Simulation summary

Q: What does r2SCAN give for Hf5Cr3Zn4N4 (space group Cm)?
A: The average distance from Cr to its 3 nearest neighbors is 2.092 Å and the average distance from Hf to its 3 nearest neighbors is 2.207 Å.